Simulation summary

r2SCAN run on Sc4NSe3 in Cmmm finished: computed energy band gap = 0.00 eV
HSE06 run on CsKRuO4 in P2_1/m finished: computed energy band gap = 2.69 eV
HSE06 run on C16H19BrO3S in P-1 finished: computed energy band gap = 4.20 eV
HSE06 run on phosphammite ((NH4)2HPO4) finished: computed energy band gap = 6.85 eV
HSE06 run on C11H15N3O3 in P-1 finished: computed energy band gap = 3.80 eV
HSE06 run on FrNd(SO4)2 in P-3 (remark: 4f levels left out) finished: computed energy band gap = 7.13 eV
HSE06 run on Mg2CoH5 in I4mm finished: computed energy band gap = 1.03 eV; vs measured: Mg2CoH5 (P4/nmm): band gap 2.0 eV (empty Mg p-states to valence band edge, X-ray absorption and emission)
HSE06 run on CsNaAc2O4 in Cmcm finished: computed energy band gap = 4.31 eV